Computed values

Calculations on AuPbSeF (space group P4/nmm) (on the lattice of AgPbSeF) with r2SCAN yield a Debye temperature from elastic wave velocities of 172.6 K.

With PBEsol, we obtain for YTeS (space group Cm) a Debye temperature from elastic wave velocities of 236.1 K.